Simulation summary

Q: What does r²SCAN+rVV10 give for the band of the Al-N stretch of NH3 bonded to Al (mixed with the motion of the slab's own bonds; wag of NH2 bonded to Al; 5 modes per cell) on AlN(0001) surface with 75% of the surface Al sites terminated by NH<sub>2</sub> and 25% by NH<sub>3</sub> (1.0 nm² surface cell) (remark: the slab has an unscreened polarization field)?
A: The lowest harmonic frequency in the band is 578 cm-1 and the ω<sub>harm</sub> (highest mode of the band) is 586 cm-1.

Q: What does optB86b-vdW on r²SCAN geometries give for Re migration by the vacancy mechanism in Pd2Si (space group P-62m) (on Pd's site, paired with a vacancy of Pd) (remark: the same calculation in r2SCAN missed its lab check)?
A: The E<sub>a</sub> for diffusion at constant c<sub>v</sub> is 1.21 eV.

Task: estimate the HSE result for Sn on Zn's site near the interface of amorphous Al2O3 on amorphous InGaZn4O7 (0.3 Å into the amorphous Al2O3 from interface 2, at a site bonded to 3 O) (remark: one site in one model; this method missed its lab check; includes rebonding).
Answer: configuration coordinate displacement ΔQ for the +2/0 transition 11.9 amu^½ Å

Task: estimate the DD-PBE0 on HSE06 geometries result for Hf-site Y complexed with O-site F (Y<sub>Hf</sub>–F<sub>O</sub>) in ZrHfO<sub>4</sub> (space group Pc, no. 7) (polar orthorhombic phase, Hf and Zr in alternate (001) planes, charge -1, spin 1/2, on the O site with 1 Hf and 2 Zr at a mean 2.11 Å, about C1 symmetry, nucleus: Zr with 7 O at 2.07 to 2.21 Å, 3.31 Å from the atom with the most spin) (remark: not checked against measurements; this charge is never the stable one).
Answer: ⁹¹Zr quadrupole coupling constant C<sub>Q</sub> 12.5 MHz